First-principles data

According to HSE, Sn_{Hf}–V_{O} in monoclinic HfO2 (O sublattice position coordinated by 3 Hf atoms, mean separation 2.08 Å, total spin magnetization 0 μB (charge state 0), 1 μB (charge state -1)) (remark: such barriers missed their lab check, and real ones can be far lower) has a classical capture barrier from the configuration-coordinate curves (electron capture at charge 0) of 0.00 eV and a Marcus capture barrier (electron capture at charge 0) of 0.00 eV. According to HISS, Rh_{Ga} in InGaZnO4 in #10 (ordered cation arrangement, net magnetization 2 μB (q = 0), 1 μB (q = -1)) (remark: such barriers missed their lab check, and real ones can be far lower) has a classical capture barrier from the configuration-coordinate curves (electron capture at charge 0) of 0.03 eV, a Marcus capture barrier (electron capture at charge 0) of 0.03 eV and a Marcus capture barrier (hole capture at charge -1) of 1.12 eV. According to r²SCAN, Os_{Si} in 4H-SiC (cubic-like Si lattice site (k), N↑ − N↓ = 1 at charge +1 and 0 at charge 0 (moments in μB), local-minimum but not lowest-energy structure at charge 0) (remark: from an extrapolated curve; such barriers missed their lab check, and real ones can be far lower) has a classical capture barrier from the configuration-coordinate curves (hole capture at charge 0) of 0.40 eV. At the DD-r2SCAN level, H_{i} in low quartz (SiO2) (total magnetization (μB): 0 for q = +1, 1 for q = 0) (remark: one charge is never the lowest (negative U); one vibration describes it poorly; from an extrapolated curve; such barriers missed their lab check, and real ones can be far lower) shows a classical capture barrier from the configuration-coordinate curves (electron capture at charge +1) of 0.10 eV and a Marcus capture barrier (electron capture at charge +1) of 0.13 eV. According to HSE, As_{N} in β-Si3N4 in #176 (N site in a shell of 3 Si, mean radius 1.74 Å, charge states +1 and 0 with net moments of 1 μB and 0 μB respectively, the +1 state being metastable) (remark: one charge is never the lowest (negative U); such barriers missed their lab check, and real ones can be far lower) has a classical capture barrier from the configuration-coordinate curves (hole capture at charge 0) of 0.01 eV and a Marcus capture barrier (hole capture at charge 0) of 0.02 eV. At the HSE level, Co_{i} in α-Al2O3 in #167 (total magnetization (μB): 2 for q = +1, 1 for q = 0) (remark: one charge is never the lowest (negative U); from an extrapolated curve; such barriers missed their lab check, and real ones can be far lower) shows a classical capture barrier from the configuration-coordinate curves (electron capture at charge +1) of 0.36 eV and a Marcus capture barrier (electron capture at charge +1) of 0.34 eV. At the DD-r2SCAN level, Au_{Ge} in Ge-I (total magnetization (μB): 0 for q = -1, 1 for q = -2) (remark: the spin is unsure; such barriers missed their lab check, and real ones can be far lower) shows a classical capture barrier from the configuration-coordinate curves (electron capture at charge -1) of 0.00 eV, a Marcus capture barrier (electron capture at charge -1) of 0.00 eV and a Marcus capture barrier (hole capture at charge -2) of 0.94 eV. According to HSE, Ga on Si's site next to a vacancy of Si in diamond cubic Si in Fd-3m (net spin 0 μB at charge +1 and 1 μB at charge 0) (remark: from an extrapolated curve; such barriers missed their lab check, and real ones can be far lower) has a classical capture barrier from the configuration-coordinate curves (electron capture at charge +1) of 1.44 eV. According to r²SCAN, P_{O} in rock-salt MgO (total magnetization (μB): 0 for q = +5, 1 for q = +4) (remark: it has rearranged away from the named sites; one charge is never the lowest (negative U); an unsure charge correction; the carrier changes its orbital on the way; one vibration describes it poorly; from an extrapolated curve; such barriers missed their lab check, and real ones can be far lower) has a classical capture barrier from the configuration-coordinate curves (electron capture at charge +5) of 2.05 eV. At the HSE level, Mg_{Ga} in monoclinic Ga2O3 (Ga sublattice position coordinated by 6 O atoms, mean separation 2.00 Å, total spin magnetization 1 μB (charge state 0), 0 μB (charge state -1)) (remark: the carrier changes its orbital on the way; this level is far from its measurements; such barriers missed their lab check, and real ones can be far lower) shows a classical capture barrier from the configuration-coordinate curves (electron capture at charge 0) of 0.74 eV. At the DD-r2SCAN level, Te_{O} in m-ZrO2 (O site in a shell of 4 Zr, mean radius 2.21 Å, charge states +3 and +2 with net moments of 1 μB and 0 μB respectively, the +2 state being metastable) (remark: it has rearranged away from the named sites; one charge is never the lowest (negative U); the host also self-traps holes; such barriers missed their lab check, and real ones can be far lower) shows a classical capture barrier from the configuration-coordinate curves (hole capture at charge +2) of 0.87 eV and a Marcus capture barrier (hole capture at charge +2) of 0.47 eV. According to DD-r2SCAN, Pt_{i} in wurtzite GaN (total magnetization (μB): 1 for q = +1, 0 for q = 0) (remark: from an extrapolated curve; such barriers missed their lab check, and real ones can be far lower) has a classical capture barrier from the configuration-coordinate curves (hole capture at charge 0) of 0.51 eV.